| Formula | Case | Functional | Remark | Quadrupole coupling C_Q of ¹⁷O [MHz] |
|---|---|---|---|---|
| amorphous Ga-Zn-O with Ga:Zn = 5:1 | O atom (bonded to 2 Ga and 1 Zn; 2.19 Å from the defect) at an O vacancy (charge 0; the missing O was bonded to 3 Ga and 1 Zn; nearest metals Ga at 1.4 Å, Ga at 1.8 Å, Zn at 2.6 Å, Ga at 2.8 Å and Ga at 3.5 Å) | HSE06 on r2SCAN geometries | such values missed their lab check; a learned potential made the glass; includes a lasting rearrangement of the glass | 5.72 |